Computed values

orthorhombic CuAu2Ag4 (space group Immm) was studied in PET-OMat-S (machine-learned potential), where its average volume per atom equals 17 Å³ per atom.

Within GGA-PBEsol, rhombohedral AuBa2O2F (space group R-3m) is found to have an average volume per atom of 22 Å³ per atom.

orthorhombic ordered Cd0.8Hg0.2Se0.2Te0.8 (space group Imm2) was studied in MACE-MPA-0+D3(BJ) (machine-learned potential), where its average volume per atom equals 34 Å³ per atom.

Within PET-OMat-S (machine-learned potential), trigonal Ni2TaP2 (space group P-3m1) is found to have an average volume per atom of 14 Å³ per atom.